Computed values

Within r2SCAN, ScRhAs (space group P-62m, No. 189) is found to have an E_f of -1.21 eV per atom. Within r2SCAN, SrAu2Si (space group Cmcm, No. 63) is found to have an E_f of -0.54 eV per atom. CaFeNiAs2 (space group I-4m2, No. 119) was studied in r2SCAN, where its E_f equals -0.65 eV per atom. Ca2Pd2Au (space group C2/c) was studied in r2SCAN, where its E_f equals -0.76 eV per atom.